First-principles data

Crystal; Symmetry; Theory; K_0 [GPa]
Ga4AlP2As3; R3m, rhombohedral; PET-OMat-S (machine-learned potential); 66
MgZnHf4N6I2; I4/mmm, tetragonal; PET-OMat-S (machine-learned potential); 112